{"formula": "Ca4AgAu3", "sg": "I4/mmm", "xc": "r²SCAN", "interband ε2 (3 eV)": 4.4, "interband ε2 (5 eV)": 5.4}